Calculated properties

Q: What does LDA give for cubic MgHfPd2 (Fm-3m)?
A: The formation energy per atom is -0.74 eV atom⁻¹.

Q: What does r2SCAN give for tetragonal TaCoGe (P4/nmm)?
A: The formation energy per atom is -0.31 eV atom⁻¹.

Q: What does optB86b-vdW give for monoclinic LaInGe (C2/m) (remark: doubtful: it includes the strain energy of another functional's geometry)?
A: The formation energy per atom is -0.63 eV atom⁻¹.

Q: What does optB88-vdW give for rhombohedral Ti7NbC4 (R3m)?
A: The formation energy per atom is -0.70 eV atom⁻¹.

Q: What does HSE06 give for hexagonal VW2N3 (P-62c) (remark: doubtful: it includes the strain energy of another functional's geometry)?
A: The formation energy per atom is -0.55 eV atom⁻¹.

Task: estimate the r2SCAN+D4 result for orthorhombic CsAuZnSe2 (Cmme).
Answer: formation energy per atom -0.87 eV atom⁻¹

Q: What does r2SCAN-L give for tetragonal FePtNi2N (P4/mmm) (remark: not the ground state; doubtful: it includes the strain energy of another functional's geometry)?
A: The formation energy per atom is -0.11 eV atom⁻¹.

Task: estimate the HSE06 result for LuNbSi (P4/nmm).
Answer: formation energy per atom -0.72 eV atom⁻¹

Task: estimate the SevenNet-l3i5 (machine-learned potential) result for Cu2ZnGeSe4 (I-4).
Answer: formation energy per atom -0.37 eV atom⁻¹

Q: What does HSE06 give for triclinic SnZrSiGeO7 (P1)?
A: The formation energy per atom is -2.40 eV atom⁻¹.

Q: What does r2SCAN+D3(BJ)-ATM give for Al4NP3 (R3m)?
A: The formation energy per atom is -0.69 eV atom⁻¹.

Q: What does HSE06 give for trigonal Zr2Se (P-3m1)?
A: The formation energy per atom is -1.00 eV atom⁻¹.